When trigonal CsAgB2Br8 [No. 147] is calculated with r2SCAN+rVV10, the normalized first moment of the occupied Br 4p projected density of states about the VBM is -2.12 eV.

We ran r2SCAN+rVV10 on orthorhombic Tl5AgBr2Cl4 [No. 38] and found that its normalized first moment of the occupied Br 4p projected density of states about the VBM is -1.80 eV, its number of electrons in occupied 3p states per Cl atom is 5.5 and its normalized first moment of the occupied Cl 3p projected density of states about the VBM is -2.62 eV.

We ran r2SCAN+rVV10 on PbHgGa2I8 [C2/m] and found that its normalized first moment of the occupied Ga 4s projected density of states about the VBM is -7.22 eV, its number of electrons in occupied 4p states per Ga atom is 1.8, its number of electrons in occupied 5p states per I atom is 5.2 and its normalized first moment of the occupied I 5p projected density of states about the VBM is -1.87 eV.

We ran r2SCAN+rVV10 on PbHgBr2 [R-3m] and found that its normalized first moment of the occupied Br 4p projected density of states about the VBM is -2.69 eV.

We ran r2SCAN+rVV10 on tetragonal TlScSe4 [No. 125] and found that its normalized first moment of the occupied Se 4p projected density of states about the VBM is -3.66 eV.

We ran r2SCAN+U+rVV10 on monoclinic MnGa2Cl8 [No. 7] and found that its normalized first moment of the occupied Cl 3p projected density of states about the VBM is -1.98 eV.

We ran r2SCAN+rVV10 on monoclinic C2H7B7ClIP2 [No. 14] and found that its normalized first moment of the occupied I 5p projected density of states about the VBM is -1.25 eV, its number of electrons in occupied 3p states per Cl atom is 5.3 and its normalized first moment of the occupied Cl 3p projected density of states about the VBM is -2.94 eV.

When tetragonal Na2PbCdTe4 [No. 82] is calculated with r2SCAN+rVV10, the normalized first moment of the occupied Te 5s projected density of states about the VBM is -10.28 eV, the number of electrons in occupied 5p states per Te atom is 4.8 and the normalized first moment of the occupied Te 5p projected density of states about the VBM is -1.49 eV.

We ran r2SCAN+rVV10 on Cs3Sb2I9 [P63/mmc] and found that its normalized first moment of the occupied I 5p projected density of states about the VBM is -1.93 eV.

We ran r2SCAN+rVV10 on orthorhombic Ba2LaZnSe5 [No. 36] and found that its normalized first moment of the occupied Zn 3d projected density of states about the VBM is -6.51 eV, its number of electrons in occupied 4p states per Se atom is 5.0 and its normalized first moment of the occupied Se 4p projected density of states about the VBM is -1.72 eV.

We ran r2SCAN+U+rVV10 on monoclinic MnAl2I6Cl2 [No. 12] and found that its normalized first moment of the occupied Cl 3p projected density of states about the VBM is -3.31 eV.

When orthorhombic SrNiUSe3 [No. 63] is calculated with DFT-r2SCAN, the normalized first moment of the occupied Se 4p projected density of states about the VBM is -3.86 eV.

When rhombohedral CsAuAl2Br8 [No. 148] is calculated with r2SCAN+rVV10, the normalized first moment of the occupied Br 4p projected density of states about the VBM is -2.55 eV.

When monoclinic Ag2CdSiTe3S [No. 8] is calculated with r2SCAN+rVV10, the normalized first moment of the occupied Te 5s projected density of states about the VBM is -11.41 eV, the number of electrons in occupied 5p states per Te atom is 4.6, the normalized first moment of the occupied Te 5p projected density of states about the VBM is -2.80 eV, the number of electrons in occupied 3p states per S atom is 4.8 and the normalized first moment of the occupied S 3p projected density of states about the VBM is -3.91 eV.

When orthorhombic CsLiUS3 [No. 63] is calculated with r2SCAN+rVV10, the normalized first moment of the occupied S 3p projected density of states about the VBM is -2.65 eV.

We ran r2SCAN+rVV10 on orthorhombic KCuThSeS2 [No. 63] and found that its normalized first moment of the occupied Th 5f projected density of states about the VBM is -1.55 eV, its number of electrons in occupied 4p states per Se atom is 4.7, its normalized first moment of the occupied Se 4p projected density of states about the VBM is -2.52 eV, its number of electrons in occupied 3p states per S atom is 4.7 and its normalized first moment of the occupied S 3p projected density of states about the VBM is -2.46 eV.

When orthorhombic BaPbMnSe3 [No. 63] is calculated with r2SCAN+rVV10, the normalized first moment of the occupied Mn 3d projected density of states about the VBM is -2.91 eV, the number of electrons in occupied 4p states per Se atom is 5.0 and the normalized first moment of the occupied Se 4p projected density of states about the VBM is -2.21 eV.

We ran r2SCAN+U+rVV10 on monoclinic CsTlMnBr4 [No. 11] and found that its normalized first moment of the occupied Mn 3d projected density of states about the VBM is -2.95 eV, its number of electrons in occupied 4p states per Br atom is 5.6 and its normalized first moment of the occupied Br 4p projected density of states about the VBM is -1.64 eV.

When KCaAcCl6 [P-31c] is calculated with r2SCAN+rVV10, the normalized first moment of the occupied Cl 3p projected density of states about the VBM is -0.88 eV.

We ran r2SCAN+rVV10 on K2MnZr3S8 [R3m] and found that its normalized first moment of the occupied S 3p projected density of states about the VBM is -2.85 eV.

We ran r2SCAN+rVV10 on CaSb6S8I4 [P-1] and found that its normalized first moment of the occupied I 5p projected density of states about the VBM is -1.40 eV.

When orthorhombic La2Fe2S5 [No. 36] is calculated with DFT-r2SCAN, the normalized first moment of the occupied S 3p projected density of states about the VBM is -3.24 eV.

We ran r2SCAN+rVV10 on triclinic TlCoS4 [No. 2] and found that its normalized first moment of the occupied S 3p projected density of states about the VBM is -4.02 eV.

When monoclinic Sr3LaSb3 [No. 9] is calculated with r2SCAN+rVV10, the normalized first moment of the occupied Sb 5p projected density of states about the VBM is -1.51 eV.